Computed values

crystal  space group  case  method  remark  result
TiSi (titanium silicide)  Cmmm, No. 65  neutral interstitial H (H_i), simulation box of 32 atoms  PW91  -  density of states within about 0.4 eV of the Fermi energy 0.570 states/eV per atom
Ti3PtSi4  Pm  neutral Ti interstitial, 32-atom cell  DFT-r2SCAN  -  density of states within about 0.4 eV of the Fermi energy 0.492 states/eV per atom
ZrTiNbN3  Imm2  -  DFT-PBEsol  -  density of states within about 0.4 eV of the Fermi energy 0.404 states/eV per atom
Hf8AlGa3  P422  -  RPBE  -  density of states within about 0.4 eV of the Fermi energy 0.939 states/eV per atom
Y2Ru3Ni intermetallic  R-3m, No. 166  neutral Ni vacancy (V_Ni), simulation box of 24 atoms  DFT-PBEsol  -  density of states within about 0.4 eV of the Fermi energy 0.868 states/eV per atom
SiAl7  P4/mmm, No. 123  neutral Al on the Si site (Al_Si), simulation box of 32 atoms  DFT-r2SCAN  -  density of states within about 0.4 eV of the Fermi energy 0.361 states/eV per atom
Si6GeCSn4  Pm, No. 6  -  AM05  doubtful  density of states within about 0.4 eV of the Fermi energy 0.186 states/eV per atom
B1 HfN  -  -  DFT (LDA)  -  density of states within about 0.4 eV of the Fermi energy 0.288 states/eV per atom
Co2NiAgAl4  Pmmm  Au substituting for Co (site 1 of 2), 25% Au  revPBE  -  density of states within about 0.4 eV of the Fermi energy 0.432 states/eV per atom; spin polarization near the Fermi level -15.08 %; total spin magnetic moment of the cell 1.739 Bohr magnetons; maximum local spin moment 0.749 Bohr magnetons
HfVN2 (hafnium vanadium nitride)  P-6m2, No. 187  neutral interstitial H (H_i), simulation box of 32 atoms  DFT-PBEsol  -  density of states within about 0.4 eV of the Fermi energy 0.573 states/eV per atom
MnSn2 intermetallic  I4/mcm, No. 140  Mo atom occupying a Mn lattice site (Mo_Mn), 25% Mo doping  AM05  -  density of states within about 0.4 eV of the Fermi energy 0.697 states/eV per atom; spin polarization near the Fermi level -11.68 %; total spin magnetic moment of the cell 7.001 Bohr magnetons; maximum local spin moment 2.771 Bohr magnetons
WTaTe4 (tungsten tantalum telluride)  P-6m2, No. 187  -  DFT (LDA)  -  density of states within about 0.4 eV of the Fermi energy 0.444 states/eV per atom